r2SCAN run on monoclinic Y-Mn-Ni compound Y3Mn2Ni7 in #12, cobalt substituting for manganese, 1 in 6 finished: density of states within about 0.4 eV of the Fermi energy = 0.695 states/eV per atom, spin polarisation near the Fermi level = -31.89 %, total spin moment per cell = 23.01 μ_B, highest spin moment of any atom = 3.588 μ_B
r2SCAN+SOC run on trigonal PtSeTe in #156, neutral vacancy on the tellurium sublattice (site 4 of 4), 36-atom cell finished: density of states within about 0.4 eV of the Fermi energy = 0.346 states/eV per atom
MS0 run on hexagonal palladium molybdenum phosphide (PdMoP2) in #194, neutral native phosphorus interstitial, 32-atom cell finished: density of states within about 0.4 eV of the Fermi energy = 0.313 states/eV per atom
r2SCAN run on Nb5Al in C2/m, Sn substituting for Al, 1 in 4 finished: density of states within about 0.4 eV of the Fermi energy = 0.861 states/eV per atom
r2SCAN run on tetragonal Ta-Ti-W-Mo compound Ta2Ti5WMo4 in #139 finished: density of states within about 0.4 eV of the Fermi energy = 1.306 states/eV per atom
BEEF-vdW run on IrNiSe4 in C2/m, Te substituting for Se (next to 2 Ir and 1 Ni), 1 in 24 finished: density of states within about 0.4 eV of the Fermi energy = 0.521 states/eV per atom
r2SCAN run on tetragonal Pt-Cu-Al compound PtCu2Al in #123, neutral platinum-on-copper antisite defect, 32-atom cell finished: density of states within about 0.4 eV of the Fermi energy = 0.333 states/eV per atom
PBEsol run on tetragonal Hf-Ti-Cu compound HfTiCu in #123, zirconium substituting for hafnium, 1 in 8 finished: density of states within about 0.4 eV of the Fermi energy = 0.732 states/eV per atom
PBEsol run on orthorhombic Y-Au compound YAu3 in #59 finished: density of states within about 0.4 eV of the Fermi energy = 0.354 states/eV per atom
r2SCAN run on Co3Ni4Cu in P4mm, Rh substituting for Co (next to 8 Co and 4 Cu), 8.33% Rh finished: density of states within about 0.4 eV of the Fermi energy = 0.919 states/eV per atom, spin polarisation near the Fermi level = -70.49 %, total spin moment per cell = 32.77 μ_B, highest spin moment of any atom = 1.991 μ_B
vdW-DF3-opt1 run on orthorhombic scandium niobium phosphide (ScNbP) in #62 finished: density of states within about 0.4 eV of the Fermi energy = 0.508 states/eV per atom
HSE06 run on hexagonal vanadium gallium carbide (V2GaC) in #194, sulfur substituting for carbon, 1 in 8 finished: density of states within about 0.4 eV of the Fermi energy = 0.437 states/eV per atom
PBEsol run on monoclinic cobalt chromium oxide (CoCrO4) in #15 (remark: doubtful: the moment doesn't fit the electron count, so bands are partly filled on this k-mesh) finished: density of states within about 0.4 eV of the Fermi energy = 0.500 states/eV per atom, spin polarisation near the Fermi level = 25.01 %, highest spin moment of any atom = 0.393 μ_B
HISS run on monoclinic tungsten phosphide (WP2) in #12, iridium substituting for tungsten, 1 in 12 finished: density of states within about 0.4 eV of the Fermi energy = 0.162 states/eV per atom
optB88-vdW run on hexagonal niobium selenide (NbSe2) in #194, germanium substituting for selenium (site 2 of 2), 1 in 32 finished: density of states within about 0.4 eV of the Fermi energy = 0.629 states/eV per atom
LDA run on tetragonal In4GeS3 in #139 (remark: doubtful) finished: density of states within about 0.4 eV of the Fermi energy = 0.259 states/eV per atom
PBEsol run on hexagonal Yb-Cd compound YbCd2 in #194 finished: density of states within about 0.4 eV of the Fermi energy = 3.485 states/eV per atom
LDA run on hexagonal Ti4InGeN2 in #187, sulfur substituting for nitrogen, 1 in 8 finished: density of states within about 0.4 eV of the Fermi energy = 0.608 states/eV per atom
r2SCAN+D3(BJ)-ATM+SOC run on hexagonal Zr-Ga-Bi compound Zr10Ga3Bi3 in #189, neutral gallium-on-zirconium antisite defect (next to 3 Bi, 2 Ga and 10 Zr), 32-atom cell finished: density of states within about 0.4 eV of the Fermi energy = 0.631 states/eV per atom
HSE06 run on triclinic CaLa2RhS5O in #1 finished: density of states within about 0.4 eV of the Fermi energy = 0.107 states/eV per atom
r2SCAN run on FeNi5 in Amm2 finished: density of states within about 0.4 eV of the Fermi energy = 0.996 states/eV per atom, spin polarisation near the Fermi level = -70.39 %, highest spin moment of any atom = 3.035 μ_B
PBEsol run on tetragonal Ag3GeS4 in #121, neutral helium in an interstitial position, 32-atom cell finished: density of states within about 0.4 eV of the Fermi energy = 0.494 states/eV per atom
PBEsol run on rhombohedral titanium zirconium carbide (Ti4Zr2C5) in #166, neutral vacancy on the carbon sublattice (5-fold site), 33-atom cell finished: density of states within about 0.4 eV of the Fermi energy = 0.570 states/eV per atom
r2SCAN+rVV10 run on tetragonal Pt-Ni compound PtNi3 in #139, neutral vacancy on the nickel sublattice (site 3 of 3), 32-atom cell finished: density of states within about 0.4 eV of the Fermi energy = 1.068 states/eV per atom, spin polarisation near the Fermi level = -73.60 %, total spin moment per cell = 21.76 μ_B, highest spin moment of any atom = 0.998 μ_B